{"formula": "OH-terminated m-HfO₂(1̄11) (terminal OH: 2.3 nm⁻², bridging OH: 2.3 nm⁻²)", "case": "surface Hf atom (bonded to 7 O; 1.8 Å below the adsorbate-free surface's top heavy atom) beside intact adsorbed NbCl5, surface coverage 0.76 nm⁻²", "xc": "HSE06 ΔSCF on r2SCAN+rVV10 geometries", "remark": "its lab check passed, but had no case like this; its calibration, in a metal, may not carry over; a bond of the surface opens; less sure for a transition metal in a compound", "core-level Hf 4f7/2 binding energy (from the vacuum level of the adsorbate-free surface, calibrated to one measured line) [eV]": 21.49}